r2SCAN run on AgRh3Mg4 in R-3m, rhombohedral finished: density of states at the Fermi level = 0.37 per eV per atom
r2SCAN run on Al2Ga2Ag3 in C2/m, monoclinic finished: density of states at the Fermi level = 0.21 per eV per atom
r2SCAN run on Ga3IrY4 in Pmm2, orthorhombic finished: density of states at the Fermi level = 0.77 per eV per atom
r2SCAN run on In3PdRh2La3 in P-62m, hexagonal finished: density of states at the Fermi level = 0.56 per eV per atom
r2SCAN run on Rh5Ba2As4 in Fmmm, orthorhombic finished: density of states at the Fermi level = 0.51 per eV per atom
r2SCAN run on CuLaGe in I41md, tetragonal finished: density of states at the Fermi level = 0.66 per eV per atom
r2SCAN run on Mn7Hf2 in C2, monoclinic finished: density of states at the Fermi level = 0.79 per eV per atom
r2SCAN run on HfZr4N6 in Cmcm finished: density of states at the Fermi level = 0.24 per eV per atom
r²SCAN+rVV10 run on La6As2P3Se in C2/m, monoclinic finished: density of states at the Fermi level = 0.20 per eV per atom
r2SCAN run on Sn6Mg5Ca in C2/m, monoclinic finished: density of states at the Fermi level = 0.26 per eV per atom
r2SCAN run on Zr9S2 in I41/amd finished: density of states at the Fermi level = 0.93 per eV per atom
r2SCAN run on Ga2RhLa5 in Pbam, orthorhombic finished: density of states at the Fermi level = 0.88 per eV per atom